First-principles data

Ti$_{2}$CrGe$_{6}$ in #21 was studied in r2SCAN meta-GGA, where its shear modulus equals 91.8 GPa, its Young's modulus equals 215 GPa, its Poisson ratio equals 0.17, its density equals 6.94 g/cm³, its hydrostatic bulk modulus equals 107 GPa and its universal anisotropy index equals 0.07.
Within r2SCAN meta-GGA, Ta3Ru in P4/mmm is found to have a shear modulus of 103 GPa, a Young's modulus of 271 GPa, a Poisson ratio of 0.31, a density of 15.9 g/cm³, a hydrostatic bulk modulus of 240 GPa and a universal anisotropy index of 0.07.
Within r2SCAN meta-GGA, Cd4ZnO5 in I4 is found to have a shear modulus of 52.2 GPa, a Young's modulus of 140 GPa, a Poisson ratio of 0.34, a density of 7.96 g/cm³, a hydrostatic bulk modulus of 144 GPa and a universal anisotropy index of 0.16.
Y$_{2}$MoO$_{6}$ in #142 was studied in r2SCAN meta-GGA, where its shear modulus equals 44.4 GPa, its Young's modulus equals 119 GPa, its Poisson ratio equals 0.34, its density equals 5.30 g/cm³, its hydrostatic bulk modulus equals 123 GPa and its universal anisotropy index equals 1.1.
SrCuAsF in #129 was studied in r2SCAN meta-GGA, where its shear modulus equals 34.5 GPa, its Young's modulus equals 88.5 GPa, its Poisson ratio equals 0.28, its density equals 5.62 g/cm³, its hydrostatic bulk modulus equals 66.5 GPa and its universal anisotropy index equals 0.66.
LaMn$_{10}$Si$_{2}$ in #5 was studied in r2SCAN meta-GGA, where its shear modulus equals 57.6 GPa, its Young's modulus equals 134 GPa, its Poisson ratio equals 0.16, its density equals 6.28 g/cm³, its hydrostatic bulk modulus equals 65.6 GPa and its universal anisotropy index equals 0.23.
SrLaMo2O8 in I-4 was studied in r2SCAN+U, where its shear modulus equals 36.9 GPa, its Young's modulus equals 97.9 GPa, its Poisson ratio equals 0.33, its density equals 5.25 g/cm³, its hydrostatic bulk modulus equals 91.6 GPa and its universal anisotropy index equals 1.0.
Within r2SCAN meta-GGA, ZrFe$_{2}$SiP in #107 is found to have a shear modulus of 118 GPa, a Young's modulus of 278 GPa, a Poisson ratio of 0.18, a density of 6.62 g/cm³, a hydrostatic bulk modulus of 143 GPa and a universal anisotropy index of 0.04.
Fe$_{4}$RhAu in #216 was studied in r2SCAN meta-GGA, where its shear modulus equals 83.9 GPa, its Young's modulus equals 218 GPa, its Poisson ratio equals 0.30, its density equals 11 g/cm³, its hydrostatic bulk modulus equals 181 GPa and its universal anisotropy index equals 0.54.
Within r2SCAN+rVV10, Zr$_{2}$Te$_{3}$ in #167 is found to have a shear modulus of 31.8 GPa, a Young's modulus of 81.2 GPa, a Poisson ratio of 0.28, a density of 6.38 g/cm³, a hydrostatic bulk modulus of 58.6 GPa and a universal anisotropy index of 0.77.
Ti$_{6}$CoSb$_{2}$ in #189 was studied in r2SCAN meta-GGA, where its shear modulus equals 68.8 GPa, its Young's modulus equals 174 GPa, its Poisson ratio equals 0.26, its density equals 6.26 g/cm³, its hydrostatic bulk modulus equals 121 GPa and its universal anisotropy index equals 0.23.
Within r2SCAN meta-GGA, Sr$_{12}$Au$_{6}$In in #204 is found to have a shear modulus of 7.9 GPa, a Young's modulus of 21.0 GPa, a Poisson ratio of 0.34, a density of 5.65 g/cm³, a hydrostatic bulk modulus of 21.5 GPa and a universal anisotropy index of 1.0.
Ca2AgZn7 in P-4m2 was studied in r2SCAN meta-GGA, where its shear modulus equals 16.5 GPa, its Young's modulus equals 45.3 GPa, its Poisson ratio equals 0.38, its density equals 5.67 g/cm³, its hydrostatic bulk modulus equals 59.5 GPa and its universal anisotropy index equals 2.1.
Within r2SCAN+rVV10, Cs$_{2}$Ni$_{3}$Se$_{4}$ in #69 is found to have a shear modulus of 13.9 GPa, a Young's modulus of 35.8 GPa, a Poisson ratio of 0.29, a density of 5.38 g/cm³, a hydrostatic bulk modulus of 23.7 GPa and a universal anisotropy index of 1.4.
Ta$_{2}$Ni$_{9}$Zn in #123 was studied in r2SCAN meta-GGA, where its shear modulus equals 108 GPa, its Young's modulus equals 278 GPa, its Poisson ratio equals 0.29, its density equals 11.3 g/cm³, its hydrostatic bulk modulus equals 224 GPa and its universal anisotropy index equals 0.48.
LaYRhZn in #216 was studied in r2SCAN meta-GGA, where its shear modulus equals 22.9 GPa, its Young's modulus equals 62.5 GPa, its Poisson ratio equals 0.37, its density equals 7.19 g/cm³, its hydrostatic bulk modulus equals 78.0 GPa and its universal anisotropy index equals 0.17.